First-principles data

DFT (PBEsol) run on Bi2FeAlO6 (P4/mmm), at 6 GPa finished: D(E) averaged from about 0.2 eV below to about 0.2 eV above EF = 0.290 states/eV per atom, DOS spin polarization near EF = -59.45 %
WC run on α-Bi, under +1.5% shear between [0001] and [112̄0] (remark: doubtful: the average over energy may be far from the value at the Fermi level itself, and can even change the other way) finished: D(E) averaged from about 0.2 eV below to about 0.2 eV above EF = 0.083 states/eV per atom
DFT (PBE) run on Co2SSb2O (Pm) (remark: doubtful) finished: D(E) averaged from about 0.2 eV below to about 0.2 eV above EF = 0.229 states/eV per atom
DFT (PBEsol) run on SiC (P-6m2) finished: D(E) averaged from about 0.2 eV below to about 0.2 eV above EF = 0.291 states/eV per atom, average vF = 10.75 10⁵ m/s, energy per atom referenced to the P63mc structure = 1233 meV per atom
DFT (PBEsol) run on orthorhombic AuIn₄ (Ccce) finished: D(E) averaged from about 0.2 eV below to about 0.2 eV above EF = 0.377 states/eV per atom
SCAN run on cubic Co₃Fe (Pm3̄m) finished: D(E) averaged from about 0.2 eV below to about 0.2 eV above EF = 0.585 states/eV per atom, average vF = 4.890 10⁵ m/s, DOS spin polarization near EF = -58.36 %, largest single-site spin moment (m_max) = 2.876 μB
DFT (PBE) run on hexagonal Ag₂Hg (P6/mmm) finished: D(E) averaged from about 0.2 eV below to about 0.2 eV above EF = 0.320 states/eV per atom, average vF = 11.88 10⁵ m/s
DFT (r2SCAN) run on tetragonal BaCaVO₄ (I4mm) finished: D(E) averaged from about 0.2 eV below to about 0.2 eV above EF = 0.354 states/eV per atom, DOS spin polarization near EF = 94.37 %, largest single-site spin moment (m_max) = 0.973 μB
DFT (r2SCAN) run on tetragonal CaAgNiP₂ (I4̄m2) finished: D(E) averaged from about 0.2 eV below to about 0.2 eV above EF = 0.251 states/eV per atom
DFT-LDA run on hexagonal NbSnS₄ (P6̄m2) finished: D(E) averaged from about 0.2 eV below to about 0.2 eV above EF = 0.519 states/eV per atom
RPBE run on hexagonal Li₆CSe (P6̄m2), pressure: 6 GPa finished: D(E) averaged from about 0.2 eV below to about 0.2 eV above EF = 0.102 states/eV per atom
DFT (PBE) run on SrCu2Ga (R-3m) finished: D(E) averaged from about 0.2 eV below to about 0.2 eV above EF = 0.481 states/eV per atom, average vF = 6.281 10⁵ m/s